MgAg2In [Fm-3m], -4.5% uniaxial strain along [111]; PBE+D3 (remark: doubtful: the k-mesh, or the interpolation on it, may be too coarse); N(E) within ~0.2 eV of E$_{F}$: 0.208 states/eV per atom; mean Fermi speed: 13.84 10⁵ m/s